1. Al10 Mg1 O16 in R3m, No. 160: GW (G0W0@r²SCAN) renormalisation factor Z at the valence-band maximum 0.81, quasiparticle residue at the bottom of the conduction band 0.86